RuF on I-precovered Ru(0001) (5.9 I/nm²) (slab cell with a surface area of 1.02 nm²) was studied in rev-vdW-DF2 (remark: this method missed its lab check on clean surfaces), where its energy of formation from Ru(s), HF(g) and H₂(g) equals 1.08 eV and its change in E_ads with respect to the pristine surface (positive = less strongly bound) equals 0.83 eV.

Within rev-vdW-DF2, CN adsorbed on Mo(110) precovered with 10.7 O per nm² (1.12 nm² cell) (remark: this method missed its lab check on clean surfaces; the layer has a lower arrangement that the search missed) is found to have a reaction energy to form it from the gases CH₄, NH₃ and H₂ of 1.24 eV and a change in E_ads with respect to the pristine surface (positive = less strongly bound) of 0.80 eV.